Calculated properties

1. CoMgIn<sub>3</sub> (Pm-3m): rVV10 average DOS within approximately ±0.4 eV of the Fermi level 0.521 states/eV per atom, VRH shear modulus G 15.04 GPa, aggregate Young's modulus Y (VRH) 40.81 GPa, C<sub>11</sub> 116.0 GPa, C<sub>12</sub> 13.01 GPa, C<sub>44</sub> 4.35 GPa
2. Hf<sub>8</sub>Ga<sub>2</sub>C<sub>3</sub>N<sub>3</sub> (P-3m1), neutral hafnium vacancy (next to 3 N), 48-site supercell: vdW-DF3-opt1 average DOS within approximately ±0.4 eV of the Fermi level 0.261 states/eV per atom
3. Y<sub>2</sub>ZrZn<sub>3</sub> (P-3m1), neutral yttrium vacancy, 36-site supercell: r2SCAN+SOC average DOS within approximately ±0.4 eV of the Fermi level 0.882 states/eV per atom
4. HfZr<sub>12</sub>Al<sub>3</sub> (P4/mmm), neutral aluminum vacancy (site 2 of 2), 32-site supercell: PBEsol average DOS within approximately ±0.4 eV of the Fermi level 1.098 states/eV per atom
5. Zr<sub>2</sub>CuGe<sub>4</sub> (Cmcm), silicon replacing germanium (site 3 of 4), with 6.25% silicon: LDA average DOS within approximately ±0.4 eV of the Fermi level 0.324 states/eV per atom
6. HfPt6Ga (P4/mmm), neutral Pt vacancy (next to 4 Ga and 8 Pt), 32-atom cell: rMS-RPBEl average DOS within approximately ±0.4 eV of the Fermi level 0.458 states/eV per atom
7. CaTi<sub>2</sub>Ir<sub>2</sub> (I4/mmm), neutral calcium-on-titanium antisite defect, 25-site supercell: PBEsol average DOS within approximately ±0.4 eV of the Fermi level 0.688 states/eV per atom
8. Ba8Au2P (C2/m): r2SCAN average DOS within approximately ±0.4 eV of the Fermi level 1.079 states/eV per atom
9. Ag<sub>12</sub>CuIn<sub>3</sub> (P4/mmm), neutral silver vacancy (site 1 of 5), 32-site supercell: PBEsol average DOS within approximately ±0.4 eV of the Fermi level 0.306 states/eV per atom
10. U<sub>2</sub>Ir<sub>2</sub>Sn (P4/mbm), neutral uranium vacancy, 30-site supercell: r2SCAN average DOS within approximately ±0.4 eV of the Fermi level 1.192 states/eV per atom, spin polarization around the Fermi energy 51.76 %, total spin magnetic moment of the cell 20.28 μB, maximum site-projected spin moment 1.825 μB
11. SrNiCuGa (R3m), Zn substituting for Cu, 1 in 8: vdW-DF-cx average DOS within approximately ±0.4 eV of the Fermi level 0.550 states/eV per atom
12. 1T-platinum diselenide, magnesium replacing platinum, with 11.1% magnesium: vdW-DF3-opt2 average DOS within approximately ±0.4 eV of the Fermi level 0.306 states/eV per atom
13. modified-fluorite ruthenium(IV) oxide: AM05 average DOS within approximately ±0.4 eV of the Fermi level 0.568 states/eV per atom
14. VRh (P4/mmm), manganese replacing vanadium, 1/16 substitution: HSE06 average DOS within approximately ±0.4 eV of the Fermi level 0.618 states/eV per atom
15. TiTaGe (P31m), neutral tantalum vacancy, 27-site supercell: OFR2 average DOS within approximately ±0.4 eV of the Fermi level 0.586 states/eV per atom
16. HfCr2Al5 (C2/m): PBEsol average DOS within approximately ±0.4 eV of the Fermi level 0.620 states/eV per atom